bare Ru(0001) surface, C atom (in C2H3O; bonded to 3 H and C) of reacted MeCHO (split into C2H3O (on Ru) and H (on Ru)), coverage 0.99 × 10¹⁴ cm⁻²
functional: r2SCAN+rVV10
remark: other products may be lower
carbon–hydrogen bond length: 1.09 Å
C–C bond length: 1.50 Å
perpendicular height above the outermost heavy atom of the adsorbate-free substrate: 3.1 Å

[Ga(C2H7NO)(OH)(H2O)3]²⁺ complex in water, octahedral, singlet, ligand bound by 1 alcohol OH and 1 amine N, protonated at coordinated alcohol O; ligand, in any protonation state: ethanolamine
functional: ωB97M-V/SMD//B3LYP-D4 with no outer waters
IAO net charge q(Ga): 1.32 e
intrinsic atomic orbital charge on the ethanolamine ligand: 0.55 e
average H2O ligand charge (IAO): 0.23 e
partial charge on the hydroxide ligand from intrinsic atomic orbital analysis: -0.55 e
max q_IAO(H): 0.448 e

gas-phase reaction SEt2 → SHEt + C2H4
functional: ωB97M(2)//PBE0-D3(BJ)
remark: not checked against measurements
ΔrH(298 K): 93.5 kJ mol⁻¹

WC [P-6m2], Ni migration by the vacancy mechanism, on C's site, paired with a vacancy of C
functional: RPBE on r2SCAN geometries
remark: not checked against measurements
solute–vacancy binding energy (positive = attractive): 0.26 eV

the gas-phase ligand exchange MoH2Cp2 + AlCl3 → MoHCp2Cl + AlHCl2
functional: transition-state theory with Eckart tunneling on ωB97M-V//ωB97X-D3(BJ)
remark: not checked against measurements; the pair may be trapped as a complex
log10 rate constant (cm3 molecule-1 s-1, 100 °C, high-P limit): -20.8
log10 rate constant (cm3 molecule-1 s-1, 200 °C, high-P limit): -18.5
log10 rate constant (cm3 molecule-1 s-1, 300 °C, high-P limit): -17.7
log10 rate constant (cm3 molecule-1 s-1, 400 °C, high-P limit): -17.3

the reaction Co(acac)3(g) + 2 SiH2Cl2(g) → CoSi2(s) + 2 CH3CCH(g) + 3 CH2CO(g) + 3 CO(g) + 7/2 H2(g) + 4 HCl(g), acac: acetylacetonate
functional: RPBE//rev-vdW-DF2
remark: this method missed its lab check, putting depositions too far uphill
reaction energy without zero-point or thermal corrections: 12.39 eV
ΔG at 200 °C with each gas at 1 bar: 1.84 eV
ΔG at 300 °C with each gas at 1 bar: -0.04 eV
ΔG at 400 °C with each gas at 1 bar: -1.92 eV

(O2)_i in amorphous In–Ga–Zn–O (In:Ga:Zn = 3:1:1), charge -2, as a peroxide ion, with O bonded to In at 2.19 Å, In at 2.33 Å, and O bonded to Ga at 2.00 Å, In at 2.28 Å
functional: r²SCAN
remark: a learned potential made the glass
O–O bond distance: 1.488 Å
harmonic wavenumber of the highest localised defect vibration (host immobilised): 857 cm-1
average Bader charge of those O atoms: -0.72 e

Al2O3(0001) (α phase, clean surface), ordered monolayer of the thiol C8H18S (R-SH → RS* + H*, R = octyl, H* on a surface anion), molecules packed at 3.41 per nm², 2 to a cell
functional: BEEF-vdW on rev-vdW-DF2 geometries
remark: this kind of calculation missed its lab check; such changes were mostly too negative
work function change upon coating (vacuum level shift, no band bending): 1.08 eV

iron–cesium neutral-atom pair in isolation, stationary Cs atom bombarded by Fe at the stated lab energy, classical treatment, repulsive wall only, lowest state found
functional: scalar-relativistic r2SCAN
remark: not checked against measurements
nuclear stopping cross section per target atom at a projectile energy of 142 eV: 258 eV Å²
nuclear stopping cross section per target atom at a projectile energy of 426 eV: 490 eV Å²
nuclear stopping cross section per target atom at a projectile energy of 1420 eV: 899 eV Å²
nuclear stopping cross section per target atom at a projectile energy of 4261 eV: 1420 eV Å²

AlN, Zn at the Al position (ZnAl), μ_tot(q = +1) = 2 μB, μ_tot(q = 0) = 1 μB
functional: r²SCAN
remark: one charge would lose its carrier to a band; this method missed its lab check
transition level ε(+/0) measured from the VBM: -0.14 eV
transition level ε(+/0) measured down from the CBM: 5.05 eV

gas-phase negative ion formation via e⁻ + SnI4 → SnI3⁻ + I
functional: B2GP-PLYP-D3(BJ)//ωB97X-D3(BJ)
remark: not checked against measurements
thermodynamic threshold energy at 0 K: -1.58 eV

dehydrated amorphous SiO2 with strained, exposed Si sites and 1.4 free OH/nm², Hf atom (bonded to 4 O, and to O of the surface) of intact adsorbed Hf(OMe)4, coverage 0.69 × 10¹⁴ cm⁻²
functional: r2SCAN on r2SCAN+rVV10 geometries
remark: one small patch, and a learned potential made the glass; the surface is metastable, as it has a lower form; at best metastable, as a reacted form is lower
ground-state Bader charge of Hf: 2.58 e
Bader charge on Hf in the core-hole state, including the charge of the hole: 2.71 e
increase in the adsorbate's Bader electron population with the core hole (an overestimate of the charge transfer): 0.22

gas-phase reaction HfCl4 + H2O → HfCl3(OH) + HCl
functional: ωB97M(2)//PBE0-D3(BJ)
remark: not checked against measurements; the barrier from the reactants' complex may be much higher
enthalpy of activation at 298 K (one step, relative to separated reactants): 14.7 kJ mol⁻¹

transition state in the aqueous cleavage of the Ge-H bond of GeH2(SiH3)-H (a cluster model of SiGe) by HF2⁻, 3 further explicit waters, etchant at 1 mol/L, direct path with no adduct; at this point: Ge-F forms, Ge-H breaks and H transfer
functional: B3LYP-D4/C-PCM
Ge-H bond distance (bond to the leaving group): 1.918 Å
abs(ν_imag): 459 cm-1
forming Ge–F bond distance: 1.977 Å
bond angle between the attacking and departing groups: 177 deg

amorphous SiO2 on amorphous InGaZnO4, Zn atom (bonded to 4 O at 1.94 to 2.05 Å; 0.1 Å into the amorphous InGaZnO4 from the interface) in a stack
functional: HSE06 ΔSCF
remark: atoms' shifts narrowly missed their lab check; one small model of the interface
EB − ⟨EB⟩ for Zn 2p (average taken inside the amorphous InGaZnO4): 0.35 eV

a-InGaZnO4 (cooling rate 3 K/ps), O atom (bonded to 1 In, 1 Ga and 1 Zn at 1.83 to 2.10 Å) (the higher in coupling of 2 such), quenched sample no. 1, free of defects
functional: r2SCAN with semicore states
remark: such values missed their lab check; a learned potential made the glass
C_Q(¹⁷O): 4.91 MHz

amorphous In-Ga-Zn-O (In:Ga:Zn = 2:1:1), In atom (neighbours O at 2.06, 2.15, 2.18, 2.20 and 2.28 Å; nearest metal In at 3.32 Å; 4.73 Å from the defect) at an O vacancy (charge +1; the missing O was bonded to 2 In and 2 Zn; nearest metals Zn at 1.8 Å, Zn at 1.9 Å, In at 2.0 Å, In at 2.4 Å and Ga at 3.7 Å)
functional: LAK on r2SCAN geometries
remark: a learned potential made the glass; it may ionize in a larger cell; this form is never the stable one in HSE06
s contribution to the local spin moment in the PAW sphere: 0.006 electrons
α minus β p-electron population in the atom's PAW sphere: 0.001 electrons
on-site d spin population (PAW sphere): 0.000 electrons

CH2CH* dissociation to C2H2* + H* at the (0001) surface of cobalt
functional: harmonic transition-state theory on RPBE//rev-vdW-DF2
log₁₀ of the forward rate constant kf (s⁻¹) at 200 °C: 10.6
log₁₀ of the forward rate constant kf (s⁻¹) at 300 °C: 10.9
log₁₀ of the forward rate constant kf (s⁻¹) at 400 °C: 11.2
log10 of the reverse reaction rate per site in s⁻¹ at unit coverages and 300 °C: 4.8

cubic RuSi [Pm-3m], isolated 0.76 nm thick (111) slab, 9 atomic layers, symmetric Si termination
functional: PBEsol on rescaled r2SCAN geometries
remark: this method missed its lab check on elements' work functions
work function Φ: 5.11 eV

graphene-supported Sn_2 cluster, lowest total energy among the structures sampled, no cluster-surface reaction
functional: rev-vdW-DF2
remark: the same calculation in r2SCAN+rVV10 missed its lab check
−E_form per atom of the adsorbed cluster, relative to isolated adatoms (positive = stable): 1.02 eV
detachment energy of one atom to an isolated adatom: 2.03 eV

Al(dmap)(CH3) adsorbed on Cu(111), dmap: 1-dimethylamino-2-propoxide
functional: rev-vdW-DF2
net adsorbate charge (Bader partitioning of the electron density): 0.49 e
change in work function due to adsorption of one adsorbate per 0.9 nm²: -1.72 eV
highest unscaled harmonic adsorbate frequency ω_max: 3060 cm-1

nitrogen–sulfur neutral-atom pair in isolation, lowest unrestricted SCF solution located
functional: scalar-relativistic r2SCAN
net unpaired electron count at an internuclear distance of 0.1 Å: 3
net unpaired electron count at an internuclear distance of 0.125 Å: 3
net unpaired electron count at an internuclear distance of 0.15 Å: 3
net unpaired electron count at an internuclear distance of 0.2 Å: 1
net unpaired electron count at an internuclear distance of 0.25 Å: 1
net unpaired electron count at an internuclear distance of 0.3 Å: 1

gas-phase dissociative ionization e⁻ + ZrCl(OEt) → ZrCl⁺ + OEt + 2 e⁻
functional: PBE0-D3(BJ)//ωB97X-D3(BJ)
remark: not checked against measurements; a ground state's spin is unsure; a structure keeps a stray imaginary mode
thermodynamic threshold energy at 0 K: 11.63 eV

initially clean m-ZrO2(-111) after O → 2 Cl exchange at 5.3 O sites per nm², removal of one surface atom as ZrCl4(g), 1.33 nm² supercell
functional: rev-vdW-DF2//r2SCAN+rVV10
remark: not checked against measurements; a rebuilt layer, which a real surface needn't reach; an upper bound
energy required for removal at the least strongly held site found, any ligands being taken from the surface: 1.07 eV